Computed values

corundum (aluminum(III) oxide), Pt_{Al} defect, μ_tot(q = 0) = 1 μB, μ_tot(q = -1) = 2 μB
functional: HISS
remark: this method missed its lab check
(0/-1) defect level above the top of the valence band: 5.31 eV
(0/-1) defect level below the bottom of the conduction band: 4.13 eV

zinc-blende Ge0.5Si0.5 (space group F-43m), Ta_{Si} defect
functional: hybrid DFT (HSE06)
remark: spin-orbit coupling matters here, and is left out; less sure for a partly filled d or f shell
(0/-1) defect level above the top of the valence band: 0.67 eV
(0/-1) defect level below the bottom of the conduction band: 0.42 eV

cadmium(II) telluride, Zr_{Cd} defect, μ_tot(q = +2) = 0 μB, μ_tot(q = +1) = 1 μB
functional: DD-r²SCAN
(+2/+1) defect level above the top of the valence band: 0.95 eV
(+2/+1) defect level below the bottom of the conduction band: 0.85 eV

ordered In0.125Al0.875N (space group Cm), B_{N} defect, ordered alloy, Wyckoff position 2a, coordinated by 4 Al at an average distance of 1.94 Å
functional: DD-RSH-CAM
remark: an unsure finite-size correction
(+6/+4) defect level above the top of the valence band: 0.87 eV
(+6/+4) defect level below the bottom of the conduction band: 4.35 eV

Nb atom inserted into amorphous Si3N4, averaged over the lowest-energy site in each cell
functional: r²SCAN+rVV10 on r²SCAN geometries
remark: not checked against measurements; a learned potential made the glass; the guest binds to a flaw of the glass in some cells; inside a band
(+4/+3) defect level above the top of the valence band: -0.18 eV

ordered In0.5Al0.5P (space group P-4m2), F_{P} defect
functional: r²SCAN with HSE06 band edges
remark: a charge may not be stable
(0/-1) defect level above the top of the valence band: 2.17 eV
(0/-1) defect level below the bottom of the conduction band: 0.10 eV
(-1/-2) defect level above the top of the valence band: 2.20 eV
(-1/-2) defect level below the bottom of the conduction band: 0.07 eV

trigonal lithium metaniobate, B_{Nb} defect
functional: DD-RSH-CAM
(+3/-2) defect level above the top of the valence band: 2.74 eV
(+3/-2) defect level below the bottom of the conduction band: 3.46 eV

ordered Ga0.125Al0.875N (space group Cm), Sr_{Al} defect, ordered alloy, Wyckoff position 2a, coordinated by 4 N at an average distance of 1.90 Å
functional: r²SCAN with HSE06 band edges + a polaron self-interaction correction
remark: the host's gap may be too narrow; this method missed its lab check
(0/-1) defect level above the top of the valence band: 1.70 eV
(0/-1) defect level below the bottom of the conduction band: 3.53 eV

4H-carborundum, V_{Si}–Mg_{Si} complex, Si_k–Si_k site pair, M(q = +1) = 1 μ_B, M(q = 0) = 0 μ_B
functional: hybrid DFT (HSE06)
remark: the spin is unsure; may be a broken-symmetry spin state; the same atoms are lower as another defect
(+1/0) defect level above the top of the valence band: 0.33 eV
(+1/0) defect level below the bottom of the conduction band: 2.81 eV

monoclinic hafnium(IV) oxide (space group P2_1/c), H_{i}–V_{O} complex, at the O site with 3 Hf neighbors (average distance 2.08 Å), spin moment 0 μB in the +1 charge state and 1 μB in the 0 charge state
functional: DFT (r2SCAN)
remark: one charge is never the lowest (negative U); this method missed its lab check
(+1/0) defect level above the top of the valence band: 4.44 eV
(+1/0) defect level below the bottom of the conduction band: 0.14 eV

hexagonal cadmium monosulfide, Li_{i} defect
functional: DD-RSH-CAM + a hydrogenic model with r²SCAN's band mass
remark: a lower state may be missing; this method missed its lab check
(+1/0) defect level above the top of the valence band: 2.78 eV
(+1/0) defect level below the bottom of the conduction band: 0.03 eV
lab value: CdS (P63mc): defect level below the conduction band = 28 meV, or 0.028 eV (for Li, donor, interstitial Li), defect level below the conduction band = 28 meV (for Li, donor, interstitial)

rock-salt lead monoselenide (space group Fm-3m), Ru_{Pb} defect
functional: hybrid DFT (HSE06)
remark: spin-orbit coupling matters here, and is left out; less sure for a partly filled d or f shell; this method missed its lab check
(+1/0) defect level above the top of the valence band: 0.41 eV
(+1/0) defect level below the bottom of the conduction band: 0.31 eV

carbon (space group Fd-3m), Li_{C} defect, μ_tot(q = -2) = 1 μB, μ_tot(q = -3) = 0 μB
functional: DD-r²SCAN
remark: an unsure charge correction
(-2/-3) defect level above the top of the valence band: 4.44 eV
(-2/-3) defect level below the bottom of the conduction band: 1.15 eV

ordered GeSe0.25S0.75 (space group P-1), Ru_{i} defect, alloy with ordered site occupancies
functional: r²SCAN+rVV10 with HSE06 band edges
remark: a lower state may be missing; less sure for a partly filled d or f shell; a charge may not be stable
(-1/-2) defect level above the top of the valence band: 0.94 eV
(-1/-2) defect level below the bottom of the conduction band: 0.68 eV

Mn adsorbed on free-standing single-layer 2H-WS2
functional: dielectric-dependent range-separated hybrid r²SCAN
remark: such values missed their lab check
(+2/+1) defect level above the top of the valence band: -0.25 eV
(+2/+1) defect level below the bottom of the conduction band: 3.18 eV
ε(+2/+1) − E_vac: -6.68 eV
(+1/0) defect level above the top of the valence band: 2.15 eV
(+1/0) defect level below the bottom of the conduction band: 0.78 eV
ε(+1/0) − E_vac: -4.29 eV

wurtzite ZnO (space group P63mc), Ag on Zn's site next to Li on Zn's site, in its lowest form at each charge
functional: DFT (r2SCAN)
remark: the pair may not be bound; not checked against measurements
(-1/-2) defect level above the top of the valence band: 1.07 eV
dε(-1/-2)/dP, referenced to the VBM: 5 meV/GPa
d(EC − ET)/dp, -1/-2 level: 5 meV/GPa